DFT results

formula & space group & method & result \\
\hline
TiMoGa2Ge2 & F222 & DFT-r2SCAN & E$_{f}$ -0.28 eV per atom \\
AlBePd$_{39}$Sc$_{7}$Sn$_{8}$ & Imm2, #44 & DFT-r2SCAN & cell volume per atom 17.0 Å^3/atom \\